First-principles data

r2SCAN shifted to the HSE06 gap with spin–orbit coupling run on rubidium lithium bismuth antimonide (Rb₂Li₄BiSb) (Pmm2) finished: calculated onset above band gap = 0.38 eV, onset of direct absorption at 10 per μm = 2.25 eV, direct absorption at 589 nm = 7.4 per μm, efficiency of an ideal solar cell 0.5 μm thick by direct absorption = 22.4 %
r2SCAN+rVV10 shifted to the HSE06 gap run on RbBaPSe₄ (P2₁/m) finished: calculated onset above band gap = 0.24 eV, onset of direct absorption at 10 per μm = 3.52 eV, direct absorption at 589 nm = 0.00 per μm, efficiency of an ideal solar cell 0.5 μm thick by direct absorption = 9.8 %